DFT results

ZnGa2SeSTe2 (space group P1) was studied in PET-MAD-S 1.6+D3(BJ) (machine-learned potential), where its transverse speed of sound in a polycrystal equals 2.218 km/s and its elastic Debye temperature equals 247.2 K.

orthorhombic CoNi$_3$Cu$_2$Sn$_2$ (space group Fmmm, No. 69) was studied in MACE-MPA-0 (machine-learned potential), where its transverse speed of sound in a polycrystal equals 2.584 km/s and its elastic Debye temperature equals 363.1 K.

Within PET-OMAD-S (machine-learned potential), monoclinic Mg$_3$Zr$_2$TiN$_6$ (space group C2/m, No. 12) is found to have a transverse speed of sound in a polycrystal of 5.180 km/s and an elastic Debye temperature of 772.1 K.

MgZnHgO3 (space group P2/m) was studied in CAM-B3LYP+SOC, where its transverse speed of sound in a polycrystal equals 2.097 km/s and its elastic Debye temperature equals 308.4 K.

Within DFT (PBEsol), orthorhombic VMo (space group Cmmm, No. 65) is found to have a transverse speed of sound in a polycrystal of 3.105 km/s and an elastic Debye temperature of 429.7 K.

monoclinic ordered Cd$_{0.5}$Zn$_{0.5}$Sn$_{0.5}$Ge$_{0.5}$O$_2$ (space group Pm, No. 6) was studied in DFT (LDA), where its transverse speed of sound in a polycrystal equals 2.321 km/s and its elastic Debye temperature equals 322.7 K.

Within EAM (force field), orthorhombic Pd$_8$NiPt (space group Cmmm, No. 65) is found to have a transverse speed of sound in a polycrystal of 2.086 km/s and an elastic Debye temperature of 288.0 K.

Within DFT (PBEsol), tetragonal Rb$_2$CrBr$_4$ (space group I4/mmm, No. 139) is found to have a transverse speed of sound in a polycrystal of 1.419 km/s and an elastic Debye temperature of 148.4 K.

Within PET-OMat-S (machine-learned potential), orthorhombic Pt$_2$Rh$_3$Au$_4$ (space group Fmm2, No. 42) is found to have a transverse speed of sound in a polycrystal of 1.674 km/s and an elastic Debye temperature of 222.8 K.

monoclinic ordered Cd$_{0.5}$Hg$_{0.5}$S$_{0.75}$Te$_{0.25}$ (space group Pc, No. 7) was studied in DFT (PBEsol), where its transverse speed of sound in a polycrystal equals 1.535 km/s and its elastic Debye temperature equals 171.6 K.

Within DFT (PBEsol), monoclinic ordered FrRb$_{0.5}$K$_{1.5}$H$_3$ (space group Cm, No. 8) is found to have a transverse speed of sound in a polycrystal of 1.613 km/s, an elastic Debye temperature of 179.2 K and a hole mass (harmonic mean over directions) of 0.701 m_e.

orthorhombic TaWNiCu (space group Pmmm, No. 47) was studied in DFT (PBEsol), where its transverse speed of sound in a polycrystal equals 2.393 km/s and its elastic Debye temperature equals 334.5 K.